Computed values

orthorhombic Pt3Rh2La (space group Cmmm, #65) by r²SCAN => Fermi-level density of states g(EF) in the presence of SOC 0.70 per eV per atom, E_coh (SOC) 5.63 eV/atom
tetragonal MnCu4S4 (space group I-42m, #121) by r²SCAN => ρ × λ (worst axis) 35.0 ×10⁻¹⁶ Ω m², transport spin polarization Pt 100 %
orthorhombic InIr2Mg3 (space group Cmmm, #65) by r²SCAN => absorptive part of the interband relative permittivity at 3 eV 12, absorptive part of the interband relative permittivity at 5 eV 6.4
orthorhombic IrTaS4 (space group Pmn2_1, #31) by r²SCAN+rVV10 => ratio of bulk to shear moduli (K/G) 1.87, speed of longitudinal sound waves 3.43 km/s, transverse wave speed cT 1.92 km/s, average sound speed v_avg 2.14 km/s, θD 237 K, minimum lattice thermal conductivity κ_min 0.56 W/m·K
orthorhombic AlSbO3 (space group P2_12_12_1, #19) by r²SCAN+rVV10 => mean net atomic charge of Al from Bader analysis 2.57 e, mean net atomic charge of Sb from Bader analysis 1.98 e, mean net atomic charge of O from Bader analysis -1.52 e
monoclinic PtCoTe4 (space group P2/m, #10) by r²SCAN+rVV10 => Te 5p electron count per atom (filled states) 4.1, normalized first moment of the occupied Te 5p projected density of states about EF -3.46 eV
Cd2PbSiAs4 (space group I-4) by r²SCAN+rVV10 => heat of formation -0.10 eV/atom
orthorhombic Ga3NiCa (space group Cmcm, #63) by r²SCAN => width of the hyperbolic frequency range 0.00 eV, interband ε2 averaged over 800–2500 nm 40
Sr4CrRe2O12 (space group R-3m) by r²SCAN+U => m(Cr) 2.28 μ_B, m(Re) -0.19 μ_B
trigonal Cd2SrBaO2S2 (space group P3m1, #156) by r²SCAN => basal-plane hole effective mass 1.7 m₀, m*h,∥c 2.2 m₀
orthorhombic RhScY (space group Pnma, #62) by r²SCAN => elastic stiffness constant C11 117 GPa, elastic stiffness constant C12 69.4 GPa, elastic stiffness constant C13 59.2 GPa, elastic stiffness constant C22 111 GPa, elastic stiffness constant C23 73.5 GPa, elastic stiffness constant C33 103 GPa
tetragonal CuPd2Mn (space group P4/mmm, #123) by r²SCAN => reflectivity at 450 nm 62 %, reflectivity at 550 nm 61 %, reflectivity at 633 nm 59 %, reflectivity at 650 nm 58 %
hexagonal Ga2Mn6ScGe4 (space group P-6m2, #187) by r²SCAN => modulus of rigidity (G) 76.3 GPa, modulus of elasticity in tension 179 GPa, lateral contraction ratio ν 0.17, D_calc 6.90 g/cm³, bulk modulus B 88.2 GPa, universal anisotropy index A^U 0.09
AuCrSnS3 (space group Cmcm) by HSE06 => calculated smallest valence-to-conduction band separation at the same k-point 1.40 eV, calculated energy gap including spin-orbit interaction 0.81 eV
rhombohedral strontium dithionate (space group R3, #146) by r²SCAN+rVV10 => heat of formation -1.89 eV/atom
monoclinic Y4SbAs2Te (space group P2/m, #10) by r²SCAN+rVV10 => real part ε1 of the complex permittivity for 633 nm light 9.0, ε″(633 nm) 7.0